First-principles data

LiBaTiH6 (F-43m, No. 216) by LDA => net magnetic moment μ 0.11 μB/atom
Ba2CrReO6 (Fm-3m, No. 225) by revTPSS (remark: doubtful) => net magnetic moment μ 0.10 μB/atom
CoNi3O4 (Cmmm), +3% uniaxial strain along [001], other dimensions held by HSEsol => net magnetic moment μ 1.12 μB/atom
Co3ZnN (Pm-3m), spins ferromagnetic by PBE => net magnetic moment μ 0.59 μB/atom
BiRuO3 (R3m, No. 160) by PBE => net magnetic moment μ 0.18 μB/atom
WTi3O8 (C2/m, No. 12), +2% (001) biaxial strain by r2SCAN => net magnetic moment μ 0.17 μB/atom
Nb2TiO6 (P-3m1, No. 164) by LDA => net magnetic moment μ 0.21 μB/atom
MnBr2 (C2/m), +0.8% biaxial strain in the (001) plane by r²SCAN+rVV10 => net magnetic moment μ 0.00 μB/atom
MnP-type FeAs, (010)-plane biaxial strain: +2.4%, cell clamped out of plane by LDA => net magnetic moment μ 0.00 μB/atom
FeCo2Mn (P4mm, No. 99) by revPBE (remark: doubtful) => net magnetic moment μ 0.77 μB/atom
La2FeAlO6 (P4/mmm), at 1.5 GPa by PBE (remark: doubtful) => net magnetic moment μ 0.25 μB/atom
half-Heusler MnPtSn by PBEsol => net magnetic moment μ 1.17 μB/atom; vs experimental value: saturation moment per atom 1.17 μB (C1b)
PdNiV (P4/nmm, No. 129) by WC => net magnetic moment μ 0.28 μB/atom
VWO4 (Pc) by r2SCAN => net magnetic moment μ 0.17 μB/atom
ordered Na0.25Li0.75VO3 (C2, No. 5) by PBE+U => net magnetic moment μ 0.00 μB/atom
zinc-blende FeO by PBEsol (remark: not the ground state) => net magnetic moment μ 2.00 μB/atom
HfZr2MoO8 (Pmm2) by PBE => net magnetic moment μ 0.17 μB/atom
Cs3MnCu2F9 (P4/mmm, No. 123) by r2SCAN => net magnetic moment μ 0.20 μB/atom
NiPtF6 (R-3), +1.5% biaxial strain in the (0001) plane, other dimensions held by LDA => net magnetic moment μ 0.25 μB/atom; vs experimental value: unstrained NiPtF6 (LiSbF6 type, R-3): saturation moment per atom 0.136 μB (4.2 K, magnetization vs 1/H)
VNbSe4 (Cmmm, No. 65) by PBEsol => net magnetic moment μ 0.09 μB/atom
Ba2SrIrO6 (Fm-3m) by PBE (remark: not the ground state) => net magnetic moment μ 0.24 μB/atom
SrCrGeO5 (C2/c, No. 15) by PBE+U => net magnetic moment μ 0.25 μB/atom
SrFe2HfO6 (P4/mmm) by PBEsol => net magnetic moment μ 0.45 μB/atom
Fe3Co3Ga2C (P4mm) by PBEsol => net magnetic moment μ 0.80 μB/atom